Calculated properties

r²SCAN+rVV10 gives Mn_4 cluster on Ru(0001) fully covered with H occupying the fcc hollow sites (lowest heaped or upright form) a minimum intra-cluster Mn-Mn bond length of 2.57 Å, a d_min to surface H of 1.93 Å, a cluster net charge from Bader analysis of 1.72 e, a cluster-projected net spin moment, Hirshfeld scheme of 1.0 μ_B and a cluster–support adhesion energy, E_adh (gas-phase cluster fixed in the adsorbed geometry as reference, positive for binding) of 6.84 eV.
harmonic transition-state theory on optB88-vdW//rev-vdW-DF2 gives CH2C(O)O* + O* → CHC(O)O* + OH* on Pt(111) (remark: the same calculation in rev-vdW-DF2 missed its lab check on barriers) a 200 °C forward rate constant per site at unit coverages, log10(k/s⁻¹) of 0.9, a 300 °C forward rate constant per site at unit coverages, log10(k/s⁻¹) of 3.1, a 400 °C forward rate constant per site at unit coverages, log10(k/s⁻¹) of 4.6 and a common logarithm of the rate constant of the back reaction in s⁻¹ per site, at 300 °C and unit coverages of 2.5.
r²SCAN-D4//ωB97X-D3(BJ) gives the silylation channel of the gas-phase CoCl2 + SiH2Cl2 reaction leading to Co(SiHCl2)Cl + HCl (remark: not checked against measurements; a ground state's spin is unsure; an atom bridges the metal and another atom in the product) a ΔrH(298 K) of 131.7 kJ mol⁻¹.
CCSD(T)//ωB97X-D3(BJ) predicts that the splitting of a free HfCl3(O2CH) molecule into neutral HfCl2(O2CH) and Cl fragments (remark: not checked against measurements) has a bond dissociation energy D_0 of 5.19 eV.
r²SCAN+rVV10 + transition-state theory with a kT/h prefactor gives a threefold-coordinated Si atom with one dangling bond and three O neighbours, near the interface between SiO2 and Si(001) (3.1 Å into the amorphous SiO2 from interface 1, total charge 0, reaction: Si• + H2O → Si-OH + H) (remark: one path at one site in one model; the bonds that change differ from those named; the released atom ends up bonded, not free; not checked against measurements) a zero-point-corrected log10 of the reverse reaction rate in s⁻¹ at 125 °C of -4.5 and a zero-point-corrected log10 of the reverse reaction rate in s⁻¹ at 400 °C of 2.8.
HSE06 on r²SCAN geometries gives Ca on Ga's site at the perfect basal screw dislocation in GaN in P6_3mc (Burgers vector 1/3⟨11-20⟩, line along ⟨11-20⟩, core structure: shuffle set, in the middle of a six-membered ring, one defect per 12.7 Å of line) (remark: the same calculation in r2SCAN missed its lab check in Si) an Eb to the dislocation (q = -1, Eb > 0 attractive) of 1.76 eV and an Eb to the dislocation (q = 0, Eb > 0 attractive) of 1.99 eV.
rev-vdW-DF2 gives SiHCl3 adsorbed on (112)-oriented, Si-terminated tetragonal MoSi2 after prior adsorption of 14.5 F atoms/nm² (1.24 nm² cell) (remark: the surface itself rearranges; the layer has a lower arrangement that the search missed; may include a further rebuilding of the surface) a q_ads (Bader) of 0.05 e, a Δφ on adsorption of -0.46 eV and a highest harmonic wavenumber of the adsorbate of 2238 cm^-1.
PBEsol on HSE06 geometries gives palladium on the titanium site in rutile (TiO2) (charge -2, spin 1, about D2h symmetry, nucleus: Pd with 6 O at 2.10 to 2.16 Å, part of the defect and with the most spin) a site spin magnetisation (Voronoi-cell integration) of 1.067 electrons.